Simulation summary

According to GGA-PBE, PbSrSiGeO6 [Pmmm] has a conduction-band effective mass of 0.21 m₀.
At the r²SCAN+D3(BJ)-ATM level, Ga_Ti in cubic strontium titanate (1 of 8 replaced) (remark: doubtful) shows a cell spin magnetic moment of 0.333 μ_B and a maximum spin magnetic moment on a single atom of 0.030 μ_B.
According to GGA-PBEsol, NaAgCo2O4 [C2/m] has a modulus of rigidity (Hill average) of 44.20 GPa, a modulus of elasticity (Hill average) of 121.3 GPa, a Hill-averaged Poisson ratio of 0.373, a longitudinal sound velocity vl (polycrystalline) of 5.740 km/s and a polycrystalline transverse sound velocity of 2.586 km/s.
At the r²SCAN+D3(BJ) level, Mo2S3Te [P3m1] shows a theoretical max. energy gap near EF of 0.270 eV and a theoretical HOMO-LUMO energy gap ΔEHL of 0.270 eV.
At the GGA-PBE level, a neutral O vacancy (2-fold site) in Cd3SiO5 [P4/nmm] (36-atom cell, from the pure elements) shows a ΔEf of 4.34 eV.
At the PBE0 level, In_Ge in GeS2 (germanium disulfide) [Ibam] (biaxial ε∥ = -2.4% on (001), doping level 1/12) shows a theoretical HOMO-LUMO energy gap ΔEHL of 0.000 eV.
At the r²SCAN level, neutral V_Nb (next to 2 C and 4 N) in Nb2Ti3CN4 [Cm] (30-site supercell) shows an avg. 1NN radial relaxation around the defect (+ outward, − inward) of 0.038 Å and a maximum displacement of a host atom from its unrelaxed position of 0.142 Å.
According to PET-OMat-S (machine-learned potential), TlSbPBr(11-20) surface [R3m] (7.9 Å thick film) has a specific surface energy of 0.09 J m-2.
At the PET-MAD-S 1.6 (machine-learned potential) level, Pb2Au4AsP2Sb [Cm] shows a modulus of rigidity (Hill average) of 17.52 GPa, a modulus of elasticity (Hill average) of 47.97 GPa and a frequency of the highest optical mode at Γ in the computed cell of 403.7 cm-1.
According to HSE06@PBE, GeBiSbTe4 [P21/m] has a theoretical energy band gap of 0.67 eV. In experiments on GeBiSbTe4 (trigonal, R-3m), the band gap is 0.2 eV.
At the PBE+D3(BJ) level, a neutral Si vacancy (site 1 of 2) in SiP2 [Pbam] (48-atom cell) shows an avg. 1NN radial relaxation around the defect (+ outward, − inward) of -0.283 Å and a maximum displacement of a host atom from its unrelaxed position of 1.197 Å.
According to PET-OMAD-S (machine-learned potential), ordered Mg0.75Zn0.25S(11-20) surface [R-3m] (3.6 Å thick film) has a specific surface energy of 0.39 J m-2.
According to GGA-PBE, neutral V_Ti (site 4 of 4) in ordered TiSi0.5Ge0.5 [P21/m] (vs. pure elements, 32 atoms/cell) (remark: doubtful: it includes the strain energy of another functional's geometry) has a ΔEf of 2.21 eV.
According to GGA-PBEsol, Ir substituting for Pt in PtCuAl2 [P4/mmm] (12.5% Ir) has a density of states N(E) averaged over approximately EF ± 0.4 eV of 0.268 states/eV per atom.
According to r²SCAN, Li2NaN3C3O3 [Cm] has a theoretical energy band gap of 5.13 eV.
At the GGA-PBE level, MoHfCN [P3m1] shows a unit-cell parameter a of 3.025 Å and a unit cell dimension c of 5.565 Å.
At the GGA-PBEsol level, PbSnS2 [P4/mmm] (remark: doubtful: the cell and its end members may not have kept one structure) shows a formation energy referenced to the Fm-3m phases of PbS and SnS of 8.069 meV/atom.
At the GGA-PBEsol level, L12 Cu3Fe (remark: not the ground state) shows a magnetic moment per atom of 0.65 Bohr magnetons per atom.
At the GGA-PBE level, N_S (site 3 of 7) in CdS (cadmium sulfide) [R3m] (dopant: N, 14.3%) shows a unit-cell parameter a of 4.118 Å, a unit cell dimension c of 70.97 Å, an average distance from the impurity site to the 4 nearest atoms of 2.374 Å and a ΔV_atom/V_atom of -5.064 %.
At the PET-OMat-S+D3(BJ) (machine-learned potential) level, a sheet of In2TeSe [Cm] (1 layer) shows an energy of cleavage of 0.30 J m-2.
At the PBE+D3(BJ) level, a sheet of Janus PtSSe [P3m1] (4 layers) (remark: doubtful) shows a work function of 5.60 eV.
At the GGA-PBEsol level, ordered Sc0.5In0.5N [Pmmn] shows an average high-frequency dielectric constant of 9.285 and a polarization-averaged long-wavelength refractive index of 3.047.
At the GGA-PBE level, HP3-silicon disulfide(110) surface (8.0 Å thick film) shows a mean nearest-neighbor separation of 2.080 Å, a separation of the film's two opposite outermost atomic planes of 7.843 Å and a minimum interatomic distance of 1.951 Å.
At the PBE+D3 level, the (100) surface of In2AlSb3 [I-4m2] (4.5 Å film) (remark: doubtful: it includes the strain energy of another functional's geometry) shows a specific surface energy of 0.48 J m-2.